DFT results

Cs2Rb2Te3S3 in P1, (10-1) surface
functional: r2SCAN+rVV10
surface formation energy: 0.26 J/m²

HBr in Pnma, (101) surface
functional: r2SCAN+D4
surface formation energy: 0.10 J/m²

Ga4GeO4 in I-4, (310) surface
functional: r2SCAN
surface formation energy: 0.68 J/m²

Nd2Bi in I4/mmm, (112) surface
functional: r2SCAN+rVV10
surface formation energy: 0.94 J/m²

WCoB in Pnma, (210) surface, no spin
functional: r2SCAN
surface formation energy: 3.41 J/m²

CsRbCdSnTe4 in Fdd2, (011) surface
functional: r2SCAN+rVV10
surface formation energy: 0.17 J/m²

Ni2GeO4 in Fd-3m, (100) surface
functional: r2SCAN+U
surface formation energy: 1.66 J/m²

Ta4W3Sn in Im-3m, (310) surface
functional: r2SCAN+rVV10
surface formation energy: 3.25 J/m²

BiAlTe in Pnma, (101) surface
functional: r2SCAN+rVV10
surface formation energy: 0.52 J/m²

Ag3Cu5O4 in C2/m, (20-1) surface
functional: r2SCAN+U
surface formation energy: 0.65 J/m²

Al4SnSb2Se in I-42m, (102) surface
functional: r2SCAN
surface formation energy: 0.63 J/m²

BaCaGa4 in P6/mmm, (10-12) surface
functional: r2SCAN
surface formation energy: 0.74 J/m²

AgCuHgGeTe4 in I-4, (101) surface, another cut
functional: r2SCAN+rVV10
surface formation energy: 0.50 J/m²

LiPdF5 in C2/c, (110) surface
functional: r2SCAN
remark: perhaps lowered by a distortion
surface formation energy: 0.77 J/m²

Ge3P4 in I-42m, (101) surface
functional: r2SCAN
remark: may be polar
surface formation energy: 0.70 J/m²

GeSbTe in P3m1, (01-13) surface
functional: r2SCAN
surface formation energy: 0.28 J/m²

LaNiH4 in Cmcm, (100) surface, no spin
functional: r2SCAN
surface formation energy: 0.96 J/m²

KNaSb2Se4 in P2/c, (001) surface
functional: r2SCAN+rVV10
surface formation energy: 0.26 J/m²

Cu2AuVSe4 in P3_1, (02-21) surface
functional: r2SCAN
remark: may be polar
surface formation energy: 0.50 J/m²

Ni5PdS4 in C2, (11-1) surface, no spin
functional: r2SCAN
surface formation energy: 0.73 J/m²

ScTiRuRh in F-43m, (211) surface
functional: r2SCAN
surface formation energy: 2.39 J/m²

WZ gallium(III) arsenide, (10-13) surface
functional: r2SCAN+rVV10
surface formation energy: 0.93 J/m²
experiment: GaAs (F-43m): surface energy 0.87 J/m² ((110) face, fracture energy, fracture experiments)

BeB7As7Te in Pmm2, (001) surface
functional: r2SCAN
surface formation energy: 0.78 J/m²

Ta2CuZn3 in P6_3/mmc, (10-11) surface
functional: r2SCAN
surface formation energy: 2.19 J/m²

LiHgAsS4 in I-4, (101) surface
functional: r2SCAN+rVV10
surface formation energy: 0.38 J/m²

Re2OsC in P-6m2, (10-11) surface
functional: r2SCAN
surface formation energy: 3.78 J/m²

LiTi6C5O2 in R-3m, (0001) surface
functional: r2SCAN
surface formation energy: 0.96 J/m²

Pt2Al in Fm-3m, (111) surface
functional: r2SCAN
surface formation energy: 1.80 J/m²

Cu3Ti-type Cu3Sn, (100) surface
functional: r2SCAN
surface formation energy: 1.02 J/m²

M'-yttrium orthotantalate in P2/c, (11-1) surface
functional: r2SCAN
surface formation energy: 0.97 J/m²

Li2Ti4O9 in P3c1, (10-14) surface
functional: r2SCAN
surface formation energy: 1.08 J/m²

LiPd3H4 in Pbam, (021) surface
functional: r2SCAN
surface formation energy: 0.76 J/m²